Formula; Symmetry; Method; Incompressibility [GPa]
HgTi₃; Pm3̄m; PET-OMAD-S (machine-learned potential); 120